reaction 1/2 [RhCl(PF3)2]2(g) + 1/6 (CH3)2NNH2(g) → Rh(s) + 2 PF3(g) + 1/3 HCN(g) + HCl(g)
functional: ωB97M(2) with measured sublimation enthalpies
remark: the same calculation in ωB97M-V missed its lab check
change in enthalpy on reaction, ΔH, at 298 K: 1.42 eV

the reaction Ir(acac)(CO)2(g) + 9/4 N2H4(g) → Ir(s) + 4 CO(g) + 2 H2(g) + 9/4 N2(g) + 3 CH4(g), acac: acetylacetonate
functional: ωB97M(2) with measured sublimation enthalpies
remark: the same calculation in ωB97M-V missed its lab check
change in enthalpy on reaction, ΔH, at 298 K: -1.58 eV

the reaction MoOCl4(g) + 3 CH3OH(g) → Mo(s) + 3 HCHO(g) + 4 HCl(g) + H2O(g)
functional: CCSD(T) with measured sublimation enthalpies
change in enthalpy on reaction, ΔH, at 298 K: 1.99 eV

reaction Ni(dmap)2(g) → Ni(s) + 2 CH3N(CH3)CH2C(CH3)O(g) + H2(g), dmap: 1-dimethylamino-2-propoxide
functional: ωB97M(2) with measured sublimation enthalpies
remark: the same calculation in ωB97M-V missed its lab check
change in enthalpy on reaction, ΔH, at 298 K: 1.64 eV

gas-to-solid reaction forming one Ru(s) from RuF5(g) and 5/2 H2O(g), with 5/4 O2(g) and 5 HF(g) as by-products
functional: ωB97M(2) with measured sublimation enthalpies
remark: the same calculation in ωB97M-V missed its lab check
change in enthalpy on reaction, ΔH, at 298 K: 0.60 eV

reaction 2 RuCp2(g) + 3 SiHCl3(g) + 13 H2(g) → Ru2Si3(s) + 10 C2H4(g) + 9 HCl(g)
functional: ωB97M-V with measured sublimation enthalpies and rev-vdW-DF2's formation energy of the solid
remark: this method missed its lab check
change in enthalpy on reaction, ΔH, at 298 K: 3.85 eV

reaction TiCl4(g) + 3 Al(CH3)3(g) → Al3Ti(s) + 5/2 C2H6(g) + 4 CH3Cl(g)
functional: ωB97M(2) with measured sublimation enthalpies and rev-vdW-DF2's formation energy of the solid
remark: the same calculation in ωB97M-V missed its lab check
change in enthalpy on reaction, ΔH, at 298 K: 2.64 eV

the reaction NbF5(g) + 13/2 SiH3Cl(g) → NbSi2(s) + 5/4 SiF4(g) + 13/4 SiH2Cl2(g) + 13/2 H2(g)
functional: CCSD(T) with measured sublimation enthalpies and rev-vdW-DF2's formation energy of the solid
change in enthalpy on reaction, ΔH, at 298 K: -5.67 eV

reaction 3 AlH3(N(CH3)3)(g) + Ni(CH2CHCH2)2(g) → NiAl3(s) + 3 N(CH3)3(g) + 2 CH3CHCH2(g) + 7/2 H2(g)
functional: ωB97M(2) with measured sublimation enthalpies and rev-vdW-DF2's formation energy of the solid
remark: the same calculation in ωB97M-V missed its lab check
change in enthalpy on reaction, ΔH, at 298 K: -1.64 eV

the reaction TiCpCl3(g) + 7/4 Si2H6(g) → TiSi2(s) + 3/2 SiCl2(g) + 5/2 C2H4(g) + 11/4 H2(g)
functional: ωB97M-V with measured sublimation enthalpies and rev-vdW-DF2's formation energy of the solid
remark: this method missed its lab check
change in enthalpy on reaction, ΔH, at 298 K: 1.33 eV

the reaction Co(acac)3(g) + AlH3(N(CH3)3)(g) → CoAl(s) + 11/2 C2H4(g) + HCN(g) + 6 CO(g) + 5 H2(g), acac: acetylacetonate
functional: ωB97M-V with measured sublimation enthalpies and rev-vdW-DF2's formation energy of the solid
remark: this method missed its lab check
change in enthalpy on reaction, ΔH, at 298 K: 9.01 eV

reaction [NiCl2]2(g) + 7/5 Si2H6(g) → Ni2Si(s) + 2/5 SiHCl3(g) + 7/5 SiCl2(g) + 4 H2(g)
functional: ωB97M-V with measured sublimation enthalpies and rev-vdW-DF2's formation energy of the solid
remark: this method missed its lab check
change in enthalpy on reaction, ΔH, at 298 K: -4.37 eV

the reaction Ni(tmeda)Cl2(g) + 5/2 SiH3CH3(g) → NiSi2(s) + tmeda(g) + 1/2 SiCl4(g) + 5/2 H2(g) + 5/2 CH4(g), tmeda: tetramethylethylenediamine
functional: ωB97M(2) with measured sublimation enthalpies and rev-vdW-DF2's formation energy of the solid
remark: the same calculation in ωB97M-V missed its lab check
change in enthalpy on reaction, ΔH, at 298 K: -2.02 eV

the reaction Co(EtCp)2(g) + 2/3 Si3H8(g) → CoSi2(s) + 2 cyclo[C(CHCH3)CHCHCHCH](g) + 11/3 H2(g)
functional: ωB97M(2) with measured sublimation enthalpies and rev-vdW-DF2's formation energy of the solid
remark: the same calculation in ωB97M-V missed its lab check
change in enthalpy on reaction, ΔH, at 298 K: 1.34 eV

reaction Ru(chd)(CO)3(g) + SiH3CH3(g) → RuSi(s) + chd(g) + 1/6 C6H6(g) + 3 CO(g) + 5/2 H2(g), chd: 1,3-cyclohexadiene
functional: ωB97M(2) with measured sublimation enthalpies and rev-vdW-DF2's formation energy of the solid
remark: the same calculation in ωB97M-V missed its lab check
change in enthalpy on reaction, ΔH, at 298 K: 1.65 eV

reaction Ta(CH3)3Cl2(g) + 5 AlI3(g) → Ta(s) + 3 Al(CH3)I2(g) + 2 AlClI2(g) + 5/2 I2(g)
functional: CCSD(T) with measured sublimation enthalpies
change in enthalpy on reaction, ΔH, at 298 K: 3.50 eV

WCl6(g) → W(s) + 3 Cl2(g)
functional: ωB97M-V with measured sublimation enthalpies
remark: this method missed its lab check
change in enthalpy on reaction, ΔH, at 298 K: 5.30 eV

the reaction MoO2Cl2(g) + 5 SiH3CH3(g) → MoSi2(s) + SiCl2(g) + 2 SiO(g) + 15/2 H2(g) + 5 CH3(g)
functional: ωB97M-V with measured sublimation enthalpies and rev-vdW-DF2's formation energy of the solid
remark: this method missed its lab check
change in enthalpy on reaction, ΔH, at 298 K: 10.19 eV

reaction Ni(EtCp)2(g) + Al(CH3)3(g) → NiAl(s) + 2 cyclo[C(CHCH3)CHCHCHCH](g) + 3/8 CH3CCH(g) + H2(g) + 15/8 CH4(g)
functional: ωB97M(2) with measured sublimation enthalpies and rev-vdW-DF2's formation energy of the solid
remark: the same calculation in ωB97M-V missed its lab check
change in enthalpy on reaction, ΔH, at 298 K: 1.10 eV

reaction Ti(N(CH3)2)4(g) + 7/2 [AlH(CH3)2]2(g) → TiAl2(s) + 4 Al(N(CH3)2)(CH3)2(g) + AlH2(CH3)(g) + 5 CH4(g)
functional: ωB97M(2) with measured sublimation enthalpies and rev-vdW-DF2's formation energy of the solid
remark: the same calculation in ωB97M-V missed its lab check
change in enthalpy on reaction, ΔH, at 298 K: -1.50 eV

reaction TiBr4(g) + 1/2 Si2Cl6(g) + 7/2 H2(g) → TiSi(s) + 4 HBr(g) + 3 HCl(g)
functional: ωB97M(2) with measured sublimation enthalpies and rev-vdW-DF2's formation energy of the solid
remark: the same calculation in ωB97M-V missed its lab check
change in enthalpy on reaction, ΔH, at 298 K: 4.93 eV

the reaction CoCp(CO)2(g) + 2 SiHCl3(g) + 1/2 H2(g) → CoSi(s) + SiCl4(g) + CpH(g) + 2 CO(g) + 2 HCl(g)
functional: ωB97M-V with measured sublimation enthalpies and rev-vdW-DF2's formation energy of the solid
remark: this method missed its lab check
change in enthalpy on reaction, ΔH, at 298 K: 0.20 eV

reaction TaCp(CO)4(g) + 3/2 [Al(N(CH3)2)3]2(g) → Al3Ta(s) + CpH(g) + 9 CH3NCH2(g) + 4 CO(g) + 4 H2(g)
functional: ωB97M(2) with measured sublimation enthalpies and rev-vdW-DF2's formation energy of the solid
remark: the same calculation in ωB97M-V missed its lab check
change in enthalpy on reaction, ΔH, at 298 K: 17.47 eV

reaction Ru(acac)2(CO)2(g) + 4 [AlH(CH3)2]2(g) → RuAl6(s) + 2 Al(acac)(CH3)2(g) + 2 CO(g) + 4 H2(g) + 12 CH3(g), acac: acetylacetonate
functional: ωB97M-V with measured sublimation enthalpies and rev-vdW-DF2's formation energy of the solid
remark: this method missed its lab check
change in enthalpy on reaction, ΔH, at 298 K: 17.92 eV